Formula, System, Theory, Remark, ΔE_seg of the lowest-energy segregation site vs. the most stable bulk Al site (negative = favourable) [eV]
Ti at the Σ5 (210)[001] symmetric tilt grain boundary of Al (fcc), solute coverage 1.12 atoms/nm², r2SCAN, this method missed its lab check, -0.19